First-principles data

- (110)-oriented Ta8Ni surface [I4/mmm, tetragonal], 6.7 Å film: r²SCAN+rVV10 surface energy γ 3.10 J m-2
- (100)-oriented TiIrAu surface [C2/m, monoclinic], 4.4 Å film: r²SCAN+SOC (remark: doubtful: it includes the strain energy of another functional's geometry) surface energy γ 1.79 J m-2
- Fe4Pt2Pd3 [C2/m], (001) surface, 15.3 Å film: EAM (force field) surface energy γ 2.11 J m-2
- (101)-oriented CaAg4Zn2 surface [I4/mmm, tetragonal], 12.5 Å film: GGA-PBEsol surface energy γ 1.08 J m-2
- (10-11)-oriented ilmenite-type ZnTiO3 surface [R-3, rhombohedral], 16.7 Å film: HSE06 hybrid DFT surface energy γ 1.12 J m-2
- (111)-oriented Ni3Sb surface [Pm-3m, cubic], 4.2 Å film: GGA-PBEsol surface energy γ 1.34 J m-2
- HfTiNbPd [P4mm], (110) surface, 11.5 Å film: PET-MAD-S 1.6 (machine-learned potential) surface energy γ 1.97 J m-2
- TiTaCu [P4/nmm], (100) surface, 9.5 Å film: r²SCAN+D3(BJ) surface energy γ 2.83 J m-2
- (100)-oriented Sc4SbTe3 surface [I4/mmm, tetragonal], 11.6 Å film: GGA-PBEsol surface energy γ 0.38 J m-2
- (001)-oriented MnTiF6 surface [Fm-3m, cubic], 7.9 Å film: r2SCAN meta-GGA surface energy γ 0.28 J m-2
- (010)-oriented Ag2AuGaF6 surface [C2/m, monoclinic], 12.8 Å film: GGA-PBEsol surface energy γ 0.24 J m-2
- (100)-oriented RbCaCl3 surface [I4/mcm, tetragonal], 7.4 Å film: GGA-PBEsol surface energy γ 0.25 J m-2